Calculated properties

## NH2/NH-terminated β-Si3N4(10-10) (4.5 NH2/nm², 4.5 NH/nm²), etch step (*N)SiF3 + HF(g) + NH3(g) → *NH + NH3(g) + SiF4(g) (HF breaking the last Si-N back bond, with NH3 as the proton's relay; once the site has reacted with 2 HF; the site also has a dative bond to *NH2), 1.32 nm² surface cell
rev-vdW-DF2//r²SCAN+rVV10 results
remark: r2SCAN+rVV10 missed its lab check on barriers
activation barrier (from the adsorbed state): 0.94 eV
transition-state energy (relative to the separated reactants): -0.56 eV
reverse barrier (from the adsorbed products): 1.34 eV
overall barrier (largest rise from any state to a later one, desorption included): 1.52 eV

## Si(110):H (1 H per top Si), etch step Br2(g) → Br (held as an anion, near the surface but with no covalent bond to it) + Br (on a further Si and its neighbour Si), with the surface's Si-Si parted (the first reaction of Br2 near the Si-Si chain bond of (*Si)(*SiH)2SiBr), 1.25 nm² surface cell
HSE06-D3(BJ)//r²SCAN+rVV10 with a ωB97M-V cluster correction results
remark: r2SCAN+rVV10 missed its lab check on barriers; a lower path may exist; another bond may react more easily
activation barrier (from the adsorbed state): 1.33 eV
transition-state energy (relative to the separated reactants): 0.99 eV
reverse barrier: 0.63 eV
overall barrier (largest rise from any state to a later one): 1.33 eV

## Ge(111):H (1 H per top Ge), etch step Cl2(g) → Cl (on a further Ge) + Cl (on the site's neighbour Ge), with the surface's Ge-Ge and Ge-Ge parted, and Ge-H formed (the first reaction of Cl2 near the Ge-Ge back bond of (*Ge)3GeH), 1.25 nm² surface cell
rev-vdW-DF2//r²SCAN+rVV10 results
remark: r2SCAN+rVV10 missed its lab check on barriers; a lower path may exist; another bond may react more easily
activation barrier (from the adsorbed state): 0.25 eV
transition-state energy (relative to the separated reactants): -0.08 eV
reverse barrier: 1.05 eV
overall barrier (largest rise from any state to a later one): 0.25 eV

## Na2Si2O5 glass, reaction Na-O + NH3 → Na-NH2 + H-O of one molecule with one Na-O bond, a single bond of length 2.27 Å selected for low TS energy, target Na bound to 4 O, departing O bound to 1 Si plus 3 Na at 88°, 120° and 139° from the bond
r²SCAN+rVV10 results
remark: barely checked against measurements; a learned potential made the glass; other bonds change too; probably about 0.2 eV too low, to judge by coupled cluster on molecules; the search is unsure in glasses with a metal; a higher saddle may lie on the way
activation barrier (from the molecule's lowest state beside the bond): 1.20 eV

## hydroxylated α-Al2O3(1-102) with surface densities of 4.1 nm⁻² terminal OH and 4.1 nm⁻² bridging OH, etch step *Al + *OH + HF(g) + HF(g) → *Al-F + HF(g) + H2O(g) (HF turning OH into H2O, with a second HF as the proton's relay), 1.22 nm² surface cell
r²SCAN+rVV10 results
remark: not checked against measurements; a higher saddle may lie on the way; a lower path may exist; the saddle covers only a later part of the step
activation barrier (from the start of the path): 0.66 eV
transition-state energy (relative to the separated reactants): -2.09 eV
overall barrier (largest rise from any state to a later one, desorption included): 3.03 eV

## (111) surface of CaF2, ligand transfer F* + Sn(acac)2 → acac* + SnF(acac), which hands acac to a top Ca atom (originally bonded to 7 F), 1.52 nm² surface cell
RPBE//r²SCAN+rVV10 results
remark: r2SCAN+rVV10 missed its lab check on barriers; a higher saddle may lie on the way; a lower path may exist
activation barrier (from the adsorbed state): 0.62 eV
transition-state energy (relative to the separated reactants): 1.31 eV
reverse barrier (from the adsorbed products): 0.64 eV
overall barrier (largest rise from any state to a later one, desorption included): 1.31 eV

## α-cristobalite SiO2(101) with a single-silanol density of 4.9 nm⁻², reaction Zr-O-H* + Zr(NMe2)4 → Zr-O-Zr(NMe2)3* + HNMe2 (next cycle's ligand exchange; following O-H* + ZrCl4 → O-ZrCl3* + HCl and then O-ZrCl3* + H2O → O-ZrCl2(OH)* + HCl and then O-ZrCl2(OH)* + H2O → O-ZrCl(OH)2* + HCl and then O-ZrCl(OH)2* + H2O → O-Zr(OH)3* + HCl; the grafted Zr is bonded to one O and one OH of the surface), 1.63 nm² supercell
r²SCAN+rVV10 results
remark: this method missed its lab check on barriers
activation barrier (from the adsorbed state): 0.14 eV
transition-state energy (relative to the separated reactants): -2.02 eV
reverse barrier (from the adsorbed products): 1.01 eV
overall barrier (largest rise from any state to a later one, desorption included): 1.39 eV

## GaN (10-10) surface, otherwise clean, reaction GaCl2* + H* → GaCl* + HCl(g) (elimination from an adsorbed fragment; the group's Cl leaves with the other site's H) at two bonded surface atoms (Ga-H and N-GaCl2), 1.32 nm² surface cell
HSE06-D3(BJ)//r²SCAN+rVV10 results
remark: not checked against measurements; the products lie above the transition state; the saddle covers only part of the step; the surface rearranged as it relaxed
activation barrier: 0.64 eV
overall barrier (largest rise from any state to a later one, desorption included): 1.95 eV

## clean Au(111), reaction WF6 → WF5* + F* (dissociative adsorption), 1.16 nm² surface cell
rev-vdW-DF2//r²SCAN+rVV10 results
remark: r2SCAN+rVV10 missed its lab check on barriers
activation barrier (from the adsorbed state): 2.27 eV
transition-state energy (relative to the separated reactants): 2.03 eV
overall barrier (largest rise from any state to a later one): 2.27 eV

## otherwise H-covered diamond(110), reaction PH2* → PH* + H* (decomposition of an adsorbed fragment; the group's H moves to a surface C atom that is bonded to its site) at two bonded surface atoms (C-PH2 and bare C), 1.07 nm² cell
rev-vdW-DF2//r²SCAN+rVV10 results
remark: r2SCAN+rVV10 missed its lab check on barriers
activation barrier: 0.61 eV
reverse barrier: 1.31 eV

## MgSiO3 glass, reaction Si-O + HBr → Si-Br + H-O of one molecule with one Si-O bond, via the lowest-energy TS located among the bonds studied
r²SCAN on r²SCAN+rVV10 geometries results
remark: barely checked against measurements; a learned potential made the glass; probably about 0.2 eV too low, to judge by coupled cluster on molecules; the search is unsure in glasses with a metal; the molecule may have easier ways to react; a higher saddle may lie on the way; includes the molecule's move from another atom, where it may react more easily
activation barrier (from the molecule's lowest state beside the bond): 0.04 eV

## Ta2O5 glass, reaction Ta-O + CH3OH → Ta-OCH3 + H-O of one molecule with one Ta-O bond, attack at the Ta of one TaO6 unit, 1.84 Å bond taken as typical, leaving O shared by 2 Ta with a bridging angle of 145°
rev-vdW-DF2 on r²SCAN+rVV10 geometries results
remark: barely checked against measurements; a learned potential made the glass; other bonds change too; probably about 0.2 eV too low, to judge by coupled cluster on molecules; the search is unsure in glasses with a metal; includes the molecule's move from another atom, where it may react more easily; the attacked bond doesn't fully break; a higher saddle may lie on the way; the search may have missed a lower form
activation barrier (from the molecule's lowest state beside the bond): 1.37 eV

## Al3O3N glass, reaction Al-O + H2 → Al-H + H-O of one molecule with one Al-O bond, for one typical Al–O bond of length 1.79 Å, Al bound to 2 O and 2 N, departing O bound to 3 Al, Al–O–Al angles of 119° and 139° to this bond
PBE0-D3(BJ) on r²SCAN+rVV10 geometries results
remark: barely checked against measurements; a learned potential made the glass; other bonds change too; probably about 0.2 eV too low, to judge by coupled cluster on molecules; the search is unsure in glasses with a metal; includes the molecule's move from another atom, where it may react more easily; the attacked bond doesn't fully break
activation barrier (from the molecule's lowest state beside the bond): 1.56 eV

## (110) surface of ZnF2, ligand transfer F* + BBr3 → Br* + BFBr2, which hands Br to a top Zn atom (originally bonded to 5 F), 1.65 nm² surface cell
ωB97M-V//r²SCAN+rVV10 results
remark: r2SCAN+rVV10 missed its lab check on barriers; a higher saddle may lie on the way; a lower path may exist
activation barrier (from the adsorbed state): 0.34 eV
transition-state energy (relative to the separated reactants): -1.18 eV
reverse barrier (from the adsorbed products): 0.14 eV

## Si0.5Ge0.5(100), with OH on each dimer's Si and H on its Ge, on alternate sides of the row, etch step (*GeH)(*Si)2Si(OH) + HBr(g) → (*GeH)(*Si)2SiBr + H2O(g) (HBr replacing OH), at the Si that starts bonded to O at 1.66, Si at 2.35, Si at 2.36 and Ge at 2.47 Å, whose 1.66 Å bond breaks, 1.22 nm² cell
HSE06-D3(BJ)//r²SCAN+rVV10 with a ωB97M-V cluster correction results
remark: r2SCAN+rVV10 missed its lab check on barriers; one random arrangement of the alloy
activation barrier (from the adsorbed state): 0.64 eV
transition-state energy (relative to the separated reactants): 0.24 eV
reverse barrier (from the adsorbed products): 0.97 eV

## InP (110) surface, no adsorbates, etch step *InBr + Br2(g) → *InBr-Br + Br (on 1 P), where Br is shared with In (Br2 splitting its Br-Br bond; once the site has reacted with 1 Br2), 1.47 nm² surface cell
RPBE//r²SCAN+rVV10 results
remark: not checked against measurements; a higher saddle may lie on the way; a lower path may exist; the saddle covers only a later part of the step
activation barrier (from the start of the path): 0.68 eV
transition-state energy (relative to the separated reactants): -0.85 eV

## wurtzite-phase ZnO(0001) ALD starting surface with 5.6 bridging hydroxyls (OH) per nm², reaction O-SnBr3* + H2O → O-SnBr2(OH)* + HBr (co-reactant's ligand exchange; following O-H* + SnBr4 → O-SnBr3* + HBr; the grafted Sn is bonded to one O and one OH of the surface), 1.08 nm² surface cell
rev-vdW-DF2//r²SCAN+rVV10 results
remark: r2SCAN+rVV10 missed its lab check on barriers; a lower path may exist; other bonds change too; the barrier may be largely the molecule's release from another site; the polar slab has an unscreened field; the products lie above the transition state; the reference surface relaxed to a lower form; the saddle covers only part of the step; the saddle may be that of another motion
activation barrier (from the adsorbed state): 1.02 eV
transition-state energy (relative to the separated reactants): -0.21 eV
overall barrier (largest rise from any state to a later one, desorption included): 1.84 eV

## m-HfO2(-111) surface, adsorbate-free, reaction ZnEt2 → ZnEt* + Et* (dissociative adsorption), 1.31 nm² supercell
HSE06-D3(BJ)//r²SCAN+rVV10 results
remark: r2SCAN+rVV10 missed its lab check on barriers; a higher saddle may lie on the way; a lower path may exist
activation barrier (from the adsorbed state): 0.64 eV
transition-state energy (relative to the separated reactants): -1.03 eV
reverse barrier: 0.12 eV
overall barrier (largest rise from any state to a later one): 0.64 eV

## AlSb (110) surface, otherwise clean, reaction PH3(g) + Cl* → PH2* + HCl(g) (exchange with a surface group; the molecule's H atom bonds to the surface group's Cl atom, and the rest of the molecule stays on the surface) at a surface Al atom, neighbouring Sb capped by H, 1.61 nm² simulation cell
RPBE//r²SCAN+rVV10 results
remark: not checked against measurements; no saddle was found
activation barrier (from the adsorbed state): 1.65 eV

## otherwise H-covered InN(0001), reaction CH3* + H* → CH2* + H2(g) (elimination from an adsorbed fragment; the group's H leaves with the other site's H) at two neighbouring top atoms (In-CH3 and In-H), H on three top atoms in four, 1.30 nm² cell
RPBE//r²SCAN+rVV10 results
remark: not checked against measurements
activation barrier: 2.26 eV
reverse barrier (from the adsorbed products): 0.85 eV

## bare rutile GeO2(110), etch step CH2F2(g) → CH2F (on 1 O) + F (on 1 Ge) (CH2F2 breaking its C-F bond), 1.07 nm² cell
r²SCAN+rVV10 results
remark: not checked against measurements; sensitive to the slab's thickness
activation barrier (from the adsorbed state): 1.26 eV
transition-state energy (relative to the separated reactants): 0.41 eV
reverse barrier: 2.44 eV
overall barrier (largest rise from any state to a later one): 1.26 eV

## 4H-SiC(000-1) with bilayer-height steps and H termination away from the reaction site, reaction SiH2Cl* + H* → SiH2* + HCl(g) (elimination from an adsorbed fragment; the group's Cl leaves with the other site's H, and its Si atom bonds to that site) at an atom of a step's edge and a top atom bonded to it (Si-SiH2Cl and C-H), 2.62 nm² surface cell
ωB97M-V//r²SCAN+rVV10 with a CCSD(T) cluster correction results
remark: not checked against measurements
activation barrier: 3.09 eV
reverse barrier (from the adsorbed products): 0.29 eV
overall barrier (largest rise from any state to a later one, desorption included): 3.09 eV

## otherwise clean Ge(001)-(2×1) surface, reaction I* + H* → HI(g) (recombinative desorption) at facing atoms of two dimer rows (Ge-I and Sn-H), 2.56 nm² surface cell
rev-vdW-DF2//r²SCAN+rVV10 results
remark: r2SCAN+rVV10 missed its lab check on barriers; no saddle was found
activation barrier: 1.29 eV

## GeS2 glass, reaction S-S + H2 → S-H + H-S of one molecule with one S-S bond, via the lowest-energy TS located among the bonds studied
PBE0-D3(BJ) on r²SCAN+rVV10 geometries results
remark: barely checked against measurements; a learned potential made the glass; probably about 0.2 eV too low, to judge by coupled cluster on molecules
activation barrier (from the molecule's lowest state beside the bond): 2.24 eV